Computed values

DFT (r2SCAN) predicts that TlPTeO<sub>5</sub> (space group P-1) has a volume per atom of 16.7 A^3/atom. r²SCAN+rVV10 predicts that YAtBr2 (space group C2/m) has a volume per atom of 38.4 A^3/atom. DFT (r2SCAN) predicts that PrGdZn<sub>2</sub>As<sub>2</sub>O<sub>2</sub> (space group P4mm) has a NN Gd–O separation of 2.28 Å, a NN Pr–O separation of 2.37 Å and a NN Zn–As separation of 2.54 Å. hybrid DFT (HSE06) predicts that K3Sc2PaS6 (space group C2/m) has a calculated energy band gap of 0.00 eV. r²SCAN+rVV10 predicts that Li2CeI8 (space group C2/m) has a mean Li Bader volume of 4.2 Å3, a mean Ce Bader volume of 20.4 Å3 and a mean I Bader volume of 51.9 Å3. r²SCAN+rVV10 predicts that CsBeP (space group C2/m) has a NN Be–P separation of 2.13 Å and a NN Cs–Be separation of 3.46 Å. r²SCAN+rVV10 predicts that C<sub>4</sub>H<sub>10</sub>AuO<sub>2</sub>PSe<sub>2</sub> (space group Iba2) has a shear modulus of 6.9 GPa, a Young's modulus of 17.6 GPa, a Poisson coefficient of 0.27, a ρ of 3.38 g cm⁻³, a B of 12.7 GPa and an elastic anisotropy (universal index) of 0.34. DFT (r2SCAN) predicts that Fe<sub>2</sub>P<sub>3</sub>S (space group Pm) has an electric field gradient V<sub>zz</sub> at S of 6.01 ×10²¹ V/m², a quadrupole asymmetry parameter for sulfur of 0.86, an abs(C<sub>Q</sub>) for S of 10.1 MHz and a highest nuclear quadrupole resonance frequency of sulfur of 5.62 MHz. DFT (r2SCAN) gives Sr<sub>2</sub>Mg<sub>6</sub>Si<sub>3</sub> (space group P-62m) a NN Mg–Si separation of 2.64 Å and a NN Sr–Mg separation of 3.42 Å. r²SCAN+rVV10 gives C<sub>12</sub>H<sub>18</sub>O<sub>2</sub>S (space group P-1) an E<sub>form</sub> of -0.16 eV atom⁻¹. r²SCAN+U gives K<sub>3</sub>Ag<sub>2</sub>CrF<sub>9</sub> (space group P-3m1) a 2p-projected electron count per F site in the occupied bands of 5.7 and an occupied F 2p band center relative to the Fermi level of -4.45 eV. DFT (r2SCAN) gives LaNiZn (space group C2/m) an elastic stiffness constant C<sub>44</sub> of 28.8 GPa, an elastic stiffness constant C<sub>55</sub> of 16.2 GPa, an elastic stiffness constant C<sub>66</sub> of 42.1 GPa, an elastic stiffness constant C<sub>15</sub> of 3.7 GPa, an elastic stiffness constant C<sub>25</sub> of 2.7 GPa and an elastic stiffness constant C<sub>35</sub> of -16.6 GPa. r²SCAN+rVV10 predicts that La<sub>4</sub>Sb<sub>3</sub>Te (space group I4/mmm) has an ε<sub>2</sub>^inter(3 eV) of 9.9 and an ε<sub>2</sub>^inter(5 eV) of 9.0. r²SCAN+rVV10 predicts that Mg<sub>4</sub>MnSe<sub>5</sub> (space group Cm) has a hole eff. mass (a direction) of 1.7 m0, an out-of-plane hole effective mass (⊥ ab) of 5.9 m0 and a hole eff. mass (b direction) of 7.2 m0. DFT (r2SCAN) gives Ti2VIr5 (space group Pbam) a N(E<sub>F</sub>) including spin-orbit coupling of 0.56 per eV per atom and a binding energy per atom relative to free atoms (SOC included) of 6.51 eV atom⁻¹. r²SCAN+U predicts that CoSb<sub>2</sub>O<sub>4</sub> (space group P4<sub>2</sub>/m) has a 3d-projected electron count per Co site in the occupied bands of 7.2, a DOS-weighted average of E − E<sub>VBM</sub> over occupied Co 3d states of -2.42 eV, a 5s-projected electron count per Sb site in the occupied bands of 1.5, a DOS-weighted average of E − E<sub>VBM</sub> over occupied Sb 5s states of -6.60 eV, a 5p-projected electron count per Sb site in the occupied bands of 1.6 and a DOS-weighted average of E − E<sub>VBM</sub> over occupied Sb 5p states of -3.88 eV.